Simulation summary

At the harmonic transition-state theory on RPBE//rev-vdW-DF2 level, the elementary step CH$_3$C(C)NCCH$_2$* → CH$_3$CC* + CH$_2$CN* over Al/Cu-terminated η2-CuAl(001) with lattice axes ordered b < c < a shows a lg(k$_{fwd}$/s⁻¹) at 200 °C of 1.8, a lg(k$_{fwd}$/s⁻¹) at 300 °C of 4.1, a lg(k$_{fwd}$/s⁻¹) at 400 °C of 5.6 and a 300 °C reverse rate constant per site at unit coverages, log10(k/s⁻¹) of -2.0. At the harmonic transition-state theory on rev-vdW-DF2 level, CHCC(O)CHCHCC* → CHCCCHCHCC* + O* on Rh(100) (remark: this method missed its lab check on barriers) shows a lg(k$_{fwd}$/s⁻¹) at 200 °C of 0.7, a lg(k$_{fwd}$/s⁻¹) at 300 °C of 2.9, a lg(k$_{fwd}$/s⁻¹) at 400 °C of 4.4 and a 300 °C reverse rate constant per site at unit coverages, log10(k/s⁻¹) of 0.5. At the harmonic transition-state theory on optB88-vdW//rev-vdW-DF2 level, the reaction CH3OH* → CH3O* + H* on Mo(110) precovered with 8.9 Cl per nm² (1.12 nm² cell) (remark: the same calculation in rev-vdW-DF2 missed its lab check on clean surfaces' barriers) shows a lg(k$_{fwd}$/s⁻¹) at 200 °C of 3.0, a lg(k$_{fwd}$/s⁻¹) at 300 °C of 4.2, a lg(k$_{fwd}$/s⁻¹) at 400 °C of 5.1 and a decadic logarithm of the reactive sticking coefficient at 300 °C in the absence of blocking by the layer of -8.3. At the harmonic transition-state theory on optB88-vdW//rev-vdW-DF2 level, the dissociation of BOC(CH$_3$)(CHC(CH$_3$)(O))* into acac* and B* on Ir(100) (acac: acetylacetonate) (remark: the same calculation in rev-vdW-DF2 missed its lab check on barriers; the barrier may be too low, as DFT didn't follow the whole path) shows a lg(k$_{fwd}$/s⁻¹) at 200 °C of 1.1, a lg(k$_{fwd}$/s⁻¹) at 300 °C of 3.3, a lg(k$_{fwd}$/s⁻¹) at 400 °C of 4.8 and a 300 °C reverse rate constant per site at unit coverages, log10(k/s⁻¹) of 5.0. According to harmonic transition-state theory on optB88-vdW//rev-vdW-DF2, the reaction CHCHCCHC* → CHCHCCH* + C* on Mo/Si-terminated tetragonal MoSi2(110) (remark: the same calculation in rev-vdW-DF2 missed its lab check on barriers) has a lg(k$_{fwd}$/s⁻¹) at 200 °C of -0.8, a lg(k$_{fwd}$/s⁻¹) at 300 °C of 1.6, a lg(k$_{fwd}$/s⁻¹) at 400 °C of 3.3 and a 300 °C reverse rate constant per site at unit coverages, log10(k/s⁻¹) of 0.7. According to harmonic transition-state theory on r²SCAN+rVV10//rev-vdW-DF2, the Langmuir–Hinshelwood reaction of Ta(CH$_3$O)$_3$(NH)* with H* yielding Ta(CH$_3$O)$_2$(NH)* and CH$_3$OH* on N-terminated epsilon-TaN(10$\bar{1}$1) (remark: the same calculation in rev-vdW-DF2 missed its lab check on barriers; a lower path, on which other bonds change too, may exist; only an estimate, as no saddle converged) has a base-10 logarithm of the per-site forward rate constant in s⁻¹ at 200 °C and unit coverages of -10.7, a base-10 logarithm of the per-site forward rate constant in s⁻¹ at 300 °C and unit coverages of -6.2, a base-10 logarithm of the per-site forward rate constant in s⁻¹ at 400 °C and unit coverages of -3.1 and a 300 °C reverse rate constant per site at unit coverages, log10(k/s⁻¹) of 1.6. At the harmonic transition-state theory on r²SCAN+rVV10//rev-vdW-DF2 level, SiH$_2$Cl$_2$(ads) → SiHCl$_2$(ads) + H(ads) on Si-terminated Mo$_3$Si(110), CO-precovered at 3.0 nm⁻² (slab cell with a surface area of 1.35 nm²) (remark: the same calculation in rev-vdW-DF2 missed its lab check on clean surfaces' barriers; an adsorbed state may be short-lived; it may split as it lands) shows a lg(k$_{fwd}$/s⁻¹) at 200 °C of 11.1, a lg(k$_{fwd}$/s⁻¹) at 300 °C of 11.5 and a lg(k$_{fwd}$/s⁻¹) at 400 °C of 11.8. According to harmonic transition-state theory on optB88-vdW//rev-vdW-DF2, the reaction Zr(cyclo[C(CH2)CHCHCHCH])(MeCp)* → Zr(MeCp)* + cyclo[C(CH2)CHCHCHCH]* on Al-terminated D023-ZrAl3(110) (remark: the same calculation in rev-vdW-DF2 missed its lab check on barriers; only an estimate, as no saddle converged) has a lg(k$_{fwd}$/s⁻¹) at 200 °C of 5.9, a lg(k$_{fwd}$/s⁻¹) at 300 °C of 7.3, a lg(k$_{fwd}$/s⁻¹) at 400 °C of 8.2 and a 300 °C reverse rate constant per site at unit coverages, log10(k/s⁻¹) of 1.2.